1. IrMo2RuSi8 (Cmmm): DFT-PBE (remark: doubtful: it includes the strain energy of another functional's geometry) mixing enthalpy with respect to Cmmm RuMo3Si8 and Cmmm RuIr3Si8 27.72 meV/atom